{"formula": "O-site Cl dopant in amorphous InGaZnO (In/Ga/Zn = 1/1/4)", "case": "at an O site originally bonded to Zn at 1.91 Å, Zn at 1.92 Å, In at 2.08 Å", "xc": "HSE06 (relaxed in HSE06)", "remark": "a learned potential made the glass; not checked against measurements; one site in one model; one of its charges may have a lower form; includes a lasting rearrangement of the glass", "(+/-) CTL below the CBM [eV]": -0.78}
{"formula": "a-In-Zn-O (cation ratio In:Zn = 1:3)", "case": "Zn atom (bonded to 4 O at 1.94 to 2.15 Å), defect-free, quenched sample 7", "xc": "r²SCAN", "remark": "such values missed their lab check; a learned potential made the glass; the sign means little, as η is near 1", "nuclear quadrupole coupling constant C_Q of ⁶⁷Zn [MHz]": -13.5, "quadrupole asymmetry parameter η": 0.98}
{"formula": "precursor complex for the gas-phase RuCl2(CO)3 + SiCl2 → Ru(SiCl3)Cl(CO)3 insertion", "case": "singlet", "xc": "ωB97X-D3(BJ)", "molar entropy at 298 K and 1 bar referenced to the isolated reactants [J/(mol K)]": -187.2, "Ru–Cl distance for the extra bond between the two reactants [Å]": 2.43, "Mayer bond order of the additional Ru–Cl bond between the two reactants": 0.59, "sum of Hirshfeld charges on the atoms of the first reactant [e]": 0.13}
{"formula": "β-Si3N4(10-10) with NH2 and NH coverages of 4.5 and 4.5 nm⁻²", "case": "band of the Hf-Cl stretch of Cl bonded to Hf (the lower in wavenumber of 2 such; one mode per cell) at the reacting site after the step N-H* + HfCl4 → N-HfCl3* + HCl, 1.3 nm² cell", "xc": "PBEsol", "remark": "the product may have lower forms", "⟨d⟩ of the stretching bonds [Å]": 2.433}
{"formula": "zinc-blende Si0.5Ge0.5", "sg": "F-43m", "case": "W dopant on a Si site (W_Si), an ordered alloy, in its lowest form at each charge", "xc": "HSE06", "remark": "not checked against measurements", "change in defect formation energy at -1.5% volumetric strain under hydrostatic deformation, charge state 0 [meV]": 60, "change in defect formation energy at +1.5% volumetric strain under hydrostatic deformation, charge state 0 [meV]": -58, "change in defect formation energy at -2% biaxial strain in the (001) plane, most favorable orientation, charge state 0 [meV]": 85, "change in defect formation energy at +2% biaxial strain in the (001) plane, most favorable orientation, charge state 0 [meV]": -113, "formation enthalpy change of the defect in charge state 0 with uniaxial loading along [110] to -1% strain, preferred orientation [meV]": 22, "formation enthalpy change of the defect in charge state 0 with uniaxial loading along [110] to +1% strain, preferred orientation [meV]": -27}
{"formula": "surface step Co(CH2CHCH2)(CO)3(ads) → Co(CO)3(ads) + CH2CHCH2(ads) on Co/Si-terminated CoSi(100) with a preadsorbed CH3 coverage of 5.1 nm⁻²", "case": "1.56 nm² cell", "xc": "r²SCAN+rVV10//rev-vdW-DF2", "remark": "the same calculation in rev-vdW-DF2 missed its lab check on clean surfaces' barriers; the barrier may be too high, as the path starts above the reactants' lowest state; the slab's lower magnetic state isn't used", "reaction barrier measured from the adsorbed reactant [eV]": 2.01, "transition-state energy referenced to the vapor-phase reactant [eV]": 0.69, "transition-state destabilisation relative to the clean surface, both energies referenced to the gas (positive = less stable) [eV]": 1.69}
{"formula": "amorphous In-Ga-Zn oxide (In:Ga:Zn = 1:3:2)", "case": "In atom (bonded to 5 O at 2.04 to 2.18 Å), defect-free, quenched sample 8", "xc": "r²SCAN", "remark": "such values missed their lab check, which had only other elements; a learned potential made the glass", "¹¹⁵In quadrupolar coupling constant C_Q [MHz]": -119, "quadrupole asymmetry parameter η": 0.82}
{"formula": "the aqueous cleavage of the Si-Si bond of SiH(SiH3)2-SiH3 (a cluster model of silicon) by HF2⁻", "case": "2 further explicit waters, etchant at 1 mol/L, associative path", "xc": "ωB97M-V/SMD//B3LYP-D4", "remark": "this method missed its lab check; the change with temperature is unreliable", "effective activation Gibbs energy at 80 °C (maximum rise above the lowest preceding minimum, reactants included) [kJ mol⁻¹]": 110.5, "log10 k (Eyring, per bond, k in s⁻¹, 80 °C, 1 M etchant)": -3.5}
{"formula": "amorphous HfO2 with 6.7 OH per nm², then modified (added HCl: 0.8 per nm²)", "case": "recoil ejection of Cl from the surface, kick along the outward normal to the Cl atom, which has 1 Cl-Hf bond to the surface and lies 1.27 Å below the highest atom, 1.19 nm² cell at 0 K", "xc": "r²SCAN+rVV10 on r²SCAN geometries", "remark": "not checked against measurements; a learned potential made the glass", "E_removal (neutral Cl to infinite separation, unrelaxed) [eV]": 5.85}
{"formula": "N on O's site with added H near the interface of amorphous Al2O3 on ZnO(11-20)", "case": "2.3 Å into the ZnO from interface 1", "xc": "HSE06", "remark": "one site in one model; shallow levels aren't counted; the passivant doesn't stay bonded at the defect; a more oxidized form may be more stable", "stable charge state at the VBM of ZnO [e]": 4, "stable charge state for the Fermi level at the ZnO conduction band minimum [e]": 0.00}
{"formula": "gallium(III) nitride", "case": "complex of Li in an interstitial position and a B dopant on a Ga site (Li_i–B_Ga), charge +1", "xc": "r²SCAN", "Bader charge on a single N atom at 3.1 Å from the defect centre [e]": -1.62, "Bader charge on a single Ga atom at 3.6 Å from the defect centre [e]": 1.59, "Bader charge on a single Ga atom at 3.9 Å from the defect centre [e]": 1.61, "Bader charge on a single Ga atom at 4.0 Å from the defect centre [e]": 1.61}
{"formula": "a-In-Ga-O (cation ratio In:Ga = 1:5)", "case": "O atom (neighbours Ga at 1.86 Å (which has 4 O), Ga at 1.90 Å (4 O), Ga at 1.92 Å (4 O); 3.82 Å from the defect) at an O vacancy (charge +2; the missing O was bonded to 1 In and 2 Ga; nearest metals In at 1.9 Å, Ga at 2.0 Å, Ga at 2.6 Å, Ga at 2.7 Å and In at 3.3 Å)", "xc": "HSE06 ΔSCF on r²SCAN geometries", "remark": "not checked against measurements; a learned potential made the glass; includes a lasting rearrangement of the glass; without the cell's charged background, about 0.2 eV higher per unit of positive charge", "O 1s core-level binding energy shift relative to the O average in the defect-free film [eV]": 0.94}